First-principles data

crystal & symmetry & case & theory & remark & result \\
\hline
wurtzite GaN & P6_3mc & Zn at the Ga position (ZnGa), net charge -1 e & r²SCAN & - & smallest eigenvalue of the on-site force-constant matrix of Zn 11.1 eV/Å²; on-site force constant of Zn along the intermediate principal axis 11.4 eV/Å²; on-site spring constant k_max of zinc in the direction of greatest stiffness 11.4 eV/Å² \\
zinc-blende Ge0.5Si0.5 & - & Zn at the Si position (ZnSi), ordered approximant, net defect charge -2 e & GGA-PBEsol & - & isotropic on-site force constant of Zn 8.8 eV/Å² \\
rutile SnO2 & P42/mnm & Zn on Sn's site, charge -2 & r²SCAN & - & smallest eigenvalue of the on-site force-constant matrix of Zn 5.6 eV/Å²; on-site force constant of Zn along the intermediate principal axis 8.2 eV/Å²; on-site spring constant k_max of zinc in the direction of greatest stiffness 11.7 eV/Å² \\
zinc-blende CdTe & F-43m & Zn at the Cd position (ZnCd), neutral charge state & HSE & its small supercell probably lowers the symmetry; a lower structure may have been missed; this charge state may not be the stable one & smallest eigenvalue of the on-site force-constant matrix of Zn 4.3 eV/Å²; on-site force constant of Zn along the intermediate principal axis 4.4 eV/Å²; on-site spring constant k_max of zinc in the direction of greatest stiffness 4.4 eV/Å² \\
zinc-blende GaAs & - & Zn interstitial (Zn_i), net charge +2 e & GGA-PBEsol & - & isotropic on-site force constant of Zn 4.5 eV/Å² \\
cubic GaSb & - & Zn at the Ga position (ZnGa), net charge -1 e & HSE & - & isotropic on-site force constant of Zn 6.3 eV/Å² \\
diamond-cubic Ge & Fd-3m & Zn interstitial (Zn_i), neutral charge state & HSE & from a small supercell, whose images affect the defect strongly & isotropic on-site force constant of Zn 5.1 eV/Å² \\
3C-GaP & - & Zn at the Ga position (ZnGa), net charge -1 e & GGA-PBEsol & - & isotropic on-site force constant of Zn 7.8 eV/Å² \\
diamond cubic Si & - & Zn interstitial (Zn_i), neutral charge state & r²SCAN & - & isotropic on-site force constant of Zn 6.0 eV/Å² \\
4H-SiC & - & Zn at the Si position (ZnSi), polytype: 4H, site: Si (hexagonal), charge: -2 e & r²SCAN & - & smallest eigenvalue of the on-site force-constant matrix of Zn 13.1 eV/Å²; on-site force constant of Zn along the intermediate principal axis 13.6 eV/Å²; on-site spring constant k_max of zinc in the direction of greatest stiffness 13.6 eV/Å² \\
diamond (C) & - & Zn interstitial (Zn_i), -1 charge state with 1 unpaired e⁻ & r²SCAN & - & smallest eigenvalue of the on-site force-constant matrix of Zn 33.2 eV/Å²; on-site force constant of Zn along the intermediate principal axis 38.1 eV/Å²; on-site spring constant k_max of zinc in the direction of greatest stiffness 52.4 eV/Å² \\